Q: What does r2SCAN give for a nitrogen interstitial in GaAs (gallium arsenide) (charge 0, C2v symmetry, local vibrational mode: the highest of 3, mainly a stretch of As-N)?
A: The share of the mode's kinetic energy (on the defect's N) is 0.87, the share of the mode's kinetic energy (on an As 1.79 Å from the defect's N) is 0.12 and the angle of the motion from a ⟨100⟩ direction (for the defect's N) is 3 degrees.

Q: What does r2SCAN give for interstitial H in amorphous In-Ge oxide (In:Ge = 5:1) (charge -1, with H bonded to In at 1.81 Å, In at 2.09 Å, and 2.42 Å from the nearest O) (remark: a learned potential made the glass; this method's wavenumbers just missed their lab check)?
A: The highest harmonic wavenumber of H is 1494 cm-1 and the Bader charge of H is -0.42 e.

Task: estimate the PBEsol at r2SCAN's lattice result for an aluminum interstitial in sapphire (Al2O3) (charge -1, C1 symmetry) (remark: the structure may be metastable in r2SCAN).
Answer: mean distance from Al to 3 O neighbours (for the defect's Al) 1.918 Å

Task: estimate the r2SCAN result for Ti migration by the vacancy mechanism in Hf (P63/mmc) (on Hf's site, paired with a vacancy of Hf) (remark: this method missed its lab check on differences between solutes).
Answer: activation energy of diffusion with equilibrium vacancies 3.43 eV and activation energy of diffusion at a fixed vacancy concentration 0.91 eV

Task: estimate the HSE06 ΔSCF on r2SCAN+rVV10 geometries result for a surface C atom (bonded to 2 H and O, and to O of the adsorbate; 0.1 Å below the adsorbate-free surface's top heavy atom) beside reacted atomic O (turned into OH (with H from the slab, on C)) on α-cristobalite SiO2(101) with 4.9 OCH3 per nm² (coverage 0.61 per nm²) (remark: its lab check passed, but had no case like this; other products may be lower).
Answer: core-level C 1s binding energy (from the vacuum level of the adsorbate-free surface, calibrated to one measured line) 292.65 eV

Q: What does HSE06 on r2SCAN+rVV10 geometries give for a free-standing (100) film of 3 cation layers cut from polar orthorhombic (Pca21) Hf0.5Zr0.5O2 (polar axis c, Hf and Zr in alternate planes, bare) (remark: not checked against measurements; it may have no barrier to the lower form; only metastable; the k-mesh can miss a band edge)?
A: The ionisation energy (polarization's positive face) is 7.91 eV, the ionisation energy (polarization's negative face) is 8.05 eV, the electron affinity (polarization's positive face) is 3.05 eV, the electron affinity (polarization's negative face) is 3.19 eV and the computed band gap (counting any surface states) is 4.86 eV.

Task: estimate the PBE0-D3(BJ) on r2SCAN+rVV10 geometries result for the reaction Al-N + H2S → Al-SH + H-N of one molecule with one Al-N bond in non-crystalline AlN (mean over 3 typical bonds) (remark: the same calculation in r2SCAN+rVV10 missed its lab check on reaction energies; a learned potential made the glass; the search is unsure in glasses with a metal; many such bonds gave no path; at some sites the attacked bond doesn't fully break).
Answer: reaction energy (from the free gas and the empty glass, negative if favourable) 3.17 eV

Q: What does ωB97M-V//ωB97X-D3(BJ) give for the ligand redistribution SiH(CH3)3(g) + GeH4(g) → SiH2(CH3)2(g) + GeH3CH3(g) (remark: not checked against measurements)?
A: The activation enthalpy at 298 K (from separated reactants, singlet path) is 324.6 kJ/mol.

Q: What does rev-vdW-DF2//r2SCAN+rVV10 give for the reaction TiCl4 → TiCl3* + Cl* (dissociative adsorption) on bare MgO(100) (1.41 nm² cell) (remark: r2SCAN+rVV10 missed its lab check on barriers; the saddle covers only part of the step)?
A: The activation barrier (from the adsorbed state) is 0.82 eV and the transition-state energy (relative to the separated reactants) is -1.07 eV.

Q: What does transition-state theory on r2SCAN+rVV10 give for the etch step (*Ge)2(*GeH)Ge(SH) + HF(g) + H2O(g) → (*Ge)(*GeH)GeF(SH) + *GeH + H2O(g) (HF breaking the Ge-Ge back bond, with H2O as the proton's relay) on SH/H-terminated Ge(100)-(2×1), one SH and one H per dimer, with the SH groups all on one side of the row (at a site where one Ge atom starts bonded to S at 2.26, Ge at 2.45, Ge at 2.46, Ge at 2.50 Å, 1.28 nm² cell) (remark: this method missed its lab check on barriers)?
A: The log10 of the rate constant of crossing the barrier in s⁻¹ (from the adsorbed state, 25 °C) is -18.2, the log10 of the rate constant of crossing the barrier in s⁻¹ (from the adsorbed state, 250 °C) is -5.6 and the log10 of the rate constant of crossing the barrier in s⁻¹ (from the adsorbed state, 600 °C) is 1.1.

Q: What does LAK on r2SCAN geometries give for a Zn atom (bonded to 4 O; 3.73 Å from the defect) at an O vacancy (charge +2; the missing O was bonded to 1 In and 3 Zn; nearest metals Zn at 2.1 Å, Zn at 2.1 Å, In at 2.5 Å, Zn at 2.8 Å and In at 3.3 Å) in a-InZnO (In:Zn = 1:3) (remark: such values missed their lab check; a learned potential made the glass; the sign means little, as η is near 1)?
A: The quadrupole coupling C_Q of ⁶⁷Zn is -24.7 MHz.

Q: What does LAK ΔSCF on r2SCAN geometries give for an In atom (neighbours O at 2.05, 2.12, 2.14, 2.27 and 2.45 Å; H at 1.87 Å; nearest metal Zn at 3.25 Å; 1.87 Å from the defect) at an O vacancy holding two H (charge +2; as one H on metal and a hydroxyl; the missing O was bonded to 4 In; nearest metals In at 1.9 Å, In at 2.0 Å, In at 2.4 Å, In at 2.6 Å and In at 3.3 Å) in a-InZnO (In:Zn = 2:1) (remark: not checked against measurements; a learned potential made the glass; includes a lasting rearrangement of the glass; without the cell's charged background, about 0.2 eV higher per unit of positive charge)?
A: The core-level In 3d binding-energy shift (relative to its element's mean in the defect-free film) is -0.36 eV.

Task: estimate the PBEsol result for the band of the Ga-O stretch of OH bonded to Ga and In (2 modes per cell) at the reacting site after the step O-GaMe2* + H2O → O-GaMe(OH)* + CH4 (earlier: GaMe3 binds at O-H and loses Me as CH4) on amorphous InGaZnO4 surface carrying 6.9 × 10¹⁴ OH/cm² (1.2 nm² cell) (remark: not checked against measurements; one small patch, and a learned potential made the glass; the product may have lower forms).
Answer: infrared intensity (per cell, field normal to the surface) 61 km/mol

Q: What does harmonic transition-state theory on r2SCAN+rVV10//rev-vdW-DF2 give for the reaction Al(iPr-amd)(C2H5)* → Al(iPr-amd)* + C2H5* on Al-terminated NiAl(100) (iPr-amd: N,N'-diisopropylacetamidinate) (remark: the same calculation in rev-vdW-DF2 missed its lab check on barriers; the barrier may be far too high, as the top wasn't joined to the reactant; no saddle, as the path falls straight to the products)?
A: The log10 of the forward rate constant in s⁻¹ (200 °C) is 1.4, the log10 of the forward rate constant in s⁻¹ (300 °C) is 3.8, the log10 of the forward rate constant in s⁻¹ (400 °C) is 5.5 and the log10 of the backward rate constant in s⁻¹ (300 °C, per site at unit coverages) is 2.6.

Task: estimate the r2SCAN result for a Ga atom (bonded to 4 O; 3.26 Å from the defect) at interstitial H (charge -1; as a hydroxyl; nearest metals Ga at 2.3 Å, Ga at 2.6 Å, In at 2.6 Å, Ga at 2.7 Å and In at 2.7 Å) in amorphous In-Ga oxide (In:Ga = 1:1) (remark: such values missed their lab check; a learned potential made the glass; metals trap two of the electrons, and in HSE06 such forms are almost never as stable as charge +1; includes a lasting rearrangement of the glass).
Answer: quadrupole coupling C_Q of ⁷¹Ga 18.2 MHz and field-gradient asymmetry η 0.46

Q: What does optB86b-vdW on r2SCAN geometries give for silver diffusion via vacancies in HfC (hafnium carbide) (Fm-3m) (on C's site, paired with a vacancy of C) (remark: the same calculation in r2SCAN missed its lab check)?
A: The activation energy of diffusion at a fixed vacancy concentration is 3.63 eV.

Task: estimate the rev-vdW-DF2 result for Ga in place of one Ta atom 0.6 Å below the N-terminated ε-TaN(10-11) surface (Ga relaxes off the site).
Answer: height of Ga above the clean surface's top atoms 0.31 Å, displacement of Ga from the lattice site 1.09 Å, distance from Ga to the nearest N 1.97 Å, distance from Ga to the nearest Ta 2.81 Å, Bader charge of Ga 0.48 e and largest displacement of a host atom 0.19 Å

Q: What does optB88-vdW//rev-vdW-DF2 give for CH3CH2CH2CH3 adsorbed on Rh(100) (remark: the same calculation in rev-vdW-DF2 missed its lab check on binding energies)?
A: The harmonic free energy of adsorption at 10 Pa (200 °C) is 0.44 eV, the harmonic free energy of adsorption at 10 Pa (300 °C) is 0.67 eV and the harmonic free energy of adsorption at 10 Pa (400 °C) is 0.90 eV.

Task: estimate the PBEsol ΔSCF on r2SCAN+rVV10 geometries result for a Si atom (in SiH3; bonded to 3 H, and to 2 Ti of the surface) of the adsorbed product of the step Si2H6 → SiH3* + SiH3* on bare TiN(100) (coverage 0.86 per nm²) (remark: not checked against measurements; the product may have lower forms).
Answer: core-level Si 2p3/2 binding-energy shift (relative to Si bonded to 3 H and Si in gaseous Si2H6, after adding the adsorbate-free surface's work function) -3.78 eV

Q: What does HSE06 give for a calcium substitutional on gallium next to a cadmium substitutional on gallium in GaN (gallium nitride) (charge +1, spin 3/2, about C1 symmetry, nucleus: Ga with 4 N at 1.91 to 1.95 Å, 4.09 Å from the atom with the most spin) (remark: a state with opposed spins is lower; the ground state is unsure; the isotropic part lacks core polarization)?
A: The isotropic ⁶⁹Ga hyperfine coupling a is -33.1 MHz and the axial ⁶⁹Ga hyperfine coupling b (A∥ = a + 2b) is 0.42 MHz.

Task: estimate the HSE06 result for N on O's site near the interface of amorphous SiO2 on amorphous InGaZnO4 (1.3 Å into the amorphous InGaZnO4 from interface 1, at a site bonded to 1 Ga + 2 In) (remark: one site in one model; the glass itself may hold the carrier; this method missed its lab check).
Answer: transition level above valence band of amorphous InGaZnO4 (0/-1) 2.16 eV, transition level below conduction band of amorphous InGaZnO4 (0/-1) 0.47 eV, transition level above valence band of amorphous SiO2 (0/-1) 2.53 eV and transition level below conduction band of amorphous SiO2 (0/-1) 4.94 eV

Q: What does r2SCAN molecular dynamics give for one impact of a neutral 25 eV Ar atom on hydroxylated monoclinic HfO2(001), with 7.6 bridging OH per nm², after adding 7.6 HF per nm² (incident along the normal, aimed at a point 0.1 Å from the highest Hf atom, on a line that passes 0.70 Å from F at the top and 1.99 Å from H at the top, slab at 0 K, depths below the host's highest atom, negative above it) (remark: the total energy wasn't well conserved; one trajectory, not a mean)?
A: The gain in potential energy (at 78.7 fs) is 12.51 eV, the gain in potential energy (at 96.8 fs) is 11.28 eV, the gain in potential energy (at 113.6 fs) is 11.91 eV, the gain in potential energy (at 145.9 fs) is 11.32 eV, the gain in potential energy (at 162.1 fs) is 11.18 eV and the gain in potential energy (at 202.7 fs) is 10.26 eV.

Task: estimate the r2SCAN result for titanium diffusion via vacancies in Ta2AlC (tantalum aluminum carbide) (P6_3/mmc) (starting from Ti on Al's site and a vacancy of Al, whose lowest pair has Ti moved to Ta's site) (remark: not checked against measurements; activation energies built on it missed their lab check).
Answer: migration barrier (within the (001) plane) 1.42 eV and top of the highest hop in which the guest moves (above the lowest guest-vacancy pair) 1.42 eV

Task: estimate the r2SCAN result for an additional F atom in a-Ta50Si20N30 (mean over cells, without zero-point energy) (remark: not checked against measurements; a most stable site has a host atom moved to another place, and a lower one may have been missed; the glass itself settled at a site, which makes this unsure; for H in metallic glasses such barriers are mostly above the measured ones; a learned potential made the glass).
Answer: activation energy of diffusion 2.50 eV